Computed values

PtTl₂F₆ (P-3m1) by r2SCAN+rVV10 -> average volume per atom 15.7 Å³/atom
Ni₂CeSi₂ (I4/mmm) by GGA-PBEsol -> log10(TK in K) 3.6, Kondo-model probability of an empty cerium 4f shell 43 %, average mixing strength of the 4f states from the Fermi energy down to 3 eV below it 148 meV
sodium hydroxide (Amm2) by HSE -> calculated E_gap 5.13 eV
VCrF₄ (C2/m) by r²SCAN -> magnetic moment per atom 0.00 Bohr magnetons per atom
Rh₄MgCaB₄ (F222) by r²SCAN -> formation energy from the elements -0.56 eV/atom
InGdSe₂ (R-3m) by r2SCAN+rVV10 -> largest atomic magnetic moment 7.00 μ_B, μ_0M_s 0.00 T, ferromagnetic stabilization energy relative to the lowest competing magnetic order -3 meV per magnetic atom
BiSrO₂Cl (P2₁/m), spin-restricted by r2SCAN+rVV10 -> average volume per atom 21.5 Å³/atom
ThCdLa₂O₆ (R-3m) by HSE -> calculated smallest direct band-gap energy Eg,dir 3.34 eV, density 6.85 g/cm3, energy relative to competing phases 65 meV per atom
BaLu2ZnO5 (Imm2) by r2SCANh -> calculated smallest direct band-gap energy Eg,dir 4.32 eV, density 8.71 g/cm3, energy relative to competing phases 34 meV per atom
CoFeMn (Pnma) by r²SCAN -> magnetic moment per atom 2.67 Bohr magnetons per atom
KCuZrC₃N₆ (P6₃) by r2SCANh -> calculated E_gap 2.48 eV
Rb2NiF4 (I4/mmm) by r2SCAN+U fit to orders, Monte Carlo -> Néel temperature from energy mapping 70 K [measured: Néel temperature = 91 K]